Calculated properties

Calculations on Rh₇Hf₄Ge₆ [Im-3m] with r2SCAN yield a permittivity at 633 nm (ε1) of 8.0 and a permittivity at 633 nm (ε2) of 32. Calculations on ZrCuIn2 [P4/mmm] with r2SCAN yield a permittivity at 633 nm (ε1) of 12 and a permittivity at 633 nm (ε2) of 16. With r2SCAN, we obtain for Ba2CaPd4In3 [P-4m2] a permittivity at 633 nm (ε1) of -8.0 and a permittivity at 633 nm (ε2) of 11. With r2SCAN, we obtain for Cu₂BaSb₂ [C2/m] a permittivity at 633 nm (ε1) of 3.3 and a permittivity at 633 nm (ε2) of 14. With r2SCAN, we obtain for CdTm₂Ge₂ [P4/mbm] a permittivity at 633 nm (ε1) of 9.7 and a permittivity at 633 nm (ε2) of 18. With r2SCAN+rVV10, we obtain for Y₈PTe₄Se₃ [R-3m] a permittivity at 633 nm (ε1) of -1.9 and a permittivity at 633 nm (ε2) of 7.5. With r2SCAN+rVV10, we obtain for GdAs [Fm-3m] a permittivity at 633 nm (ε1) of 7.7 and a permittivity at 633 nm (ε2) of 11. With r2SCAN, we obtain for Al₂ZnV [P4/mmm] a permittivity at 633 nm (ε1) of 3.2 and a permittivity at 633 nm (ε2) of 21. Calculations on AuAg₂Mg₃Y₃ [P-62m] with r2SCAN yield a permittivity at 633 nm (ε1) of -9.5 and a permittivity at 633 nm (ε2) of 17. With r2SCAN, we obtain for ZnRhYLa [F-43m] a permittivity at 633 nm (ε1) of -0.61 and a permittivity at 633 nm (ε2) of 9.2. Calculations on Al₂Y₃ [P4/mbm] with r2SCAN yield a permittivity at 633 nm (ε1) of -5.5 and a permittivity at 633 nm (ε2) of 9.4. With r2SCAN, we obtain for Sc₄PS₃ [Pm-3m] a permittivity at 633 nm (ε1) of -1.2 and a permittivity at 633 nm (ε2) of 2.0. With r2SCAN+rVV10, we obtain for Cu₂Se₂H [C2/m] a permittivity at 633 nm (ε1) of 1.9 and a permittivity at 633 nm (ε2) of 1.8. Calculations on Pt₃RhTi₄ [Pm] with r2SCAN yield a permittivity at 633 nm (ε1) of 8.2 and a permittivity at 633 nm (ε2) of 23. With r2SCAN, we obtain for Co2VAl [Fm-3m] a permittivity at 633 nm (ε1) of 47 and a permittivity at 633 nm (ε2) of 31. Calculations on Zn₁₁AuLa [C2/m] with r2SCAN yield a permittivity at 633 nm (ε1) of -12 and a permittivity at 633 nm (ε2) of 33. With r2SCAN, we obtain for Sc2AsSe [P63/mmc] a permittivity at 633 nm (ε1) of 5.3 and a permittivity at 633 nm (ε2) of 7.1. With r2SCAN, we obtain for AlPd₃Ba₃ [Cmcm] a permittivity at 633 nm (ε1) of -2.3 and a permittivity at 633 nm (ε2) of 11. Calculations on Pt₇Ca₂BaB₂ [R-3m] with r2SCAN yield a permittivity at 633 nm (ε1) of -6.4 and a permittivity at 633 nm (ε2) of 16. Calculations on Ga₆Ca₅Sr [Cmmm] with r2SCAN yield a permittivity at 633 nm (ε1) of -12 and a permittivity at 633 nm (ε2) of 11. Calculations on Al₄Sr₃ [Immm] with r2SCAN yield a permittivity at 633 nm (ε1) of -3.9 and a permittivity at 633 nm (ε2) of 11. With r2SCAN, we obtain for Al₂CuZr [P4/mmm] a permittivity at 633 nm (ε1) of 3.2 and a permittivity at 633 nm (ε2) of 14. Calculations on Mg2Pd5Bi [I4/mmm] with r2SCAN yield a permittivity at 633 nm (ε1) of -8.3 and a permittivity at 633 nm (ε2) of 21. Calculations on Pt₅Ba₂P [I4mm] with r2SCAN yield a permittivity at 633 nm (ε1) of 6.5 and a permittivity at 633 nm (ε2) of 20.